First-principles data

formula, symmetry, functional, result
RbNp₂F₈, "C2/m, monoclinic", r2SCAN+U, principal component of the electric field gradient at the rubidium site 1.36 ×10²¹ V/m²; asymmetry parameter η of the Rb EFG tensor 0.64; Rb NQCC (absolute value) 4.39 MHz; highest Rb NQR frequency 2.34 MHz
KSrAsCl₆, "P312, trigonal", r2SCAN+rVV10, distance to the convex hull 85 meV atom⁻¹; cohesive energy per atom 3.35 eV/atom; mass density 2.51 g/cc
chalcopyrite AgAlTe₂, -, r2SCAN+rVV10, splitting of the top two valence bands 0.12 eV
Ag₂MgAlTe₄, "I-4, tetragonal", r2SCAN+rVV10, principal component of the electric field gradient at the magnesium site -0.14 ×10²¹ V/m²; asymmetry parameter η of the Mg EFG tensor 0.00; Mg NQCC (absolute value) 0.690 MHz; highest Mg NQR frequency 0.207 MHz; principal component of the electric field gradient at the aluminum site 0.10 ×10²¹ V/m²; asymmetry parameter η of the Al EFG tensor 0.00
ScFeCo₄, "F-43m, cubic", DFT (r2SCAN), Im ε_inter at ħω = 3 eV 15; Im ε_inter at ħω = 5 eV 7.2
CsNiThSe₃, "P-1, triclinic", r2SCAN+rVV10 shifted to the HSE06 gap, real part of the refractive index at 589 nm with the electric field 39° off the a axis 1.92; 589 nm refractive index along an indicatrix axis inclined at 33° to b 2.29; real part of the refractive index at 589 nm with the electric field 52° off the a axis 2.70
Cr₈O₂₁, "P-1, triclinic", hybrid DFT (HSE06), maximum absolute local magnetic moment on Cr (atomic-sphere integration) 2.33 μ_B
TiNbB₃, "Cmcm, orthorhombic", DFT (r2SCAN), Nb NQCC (absolute value) 32.5 MHz; highest Nb NQR frequency 5.40 MHz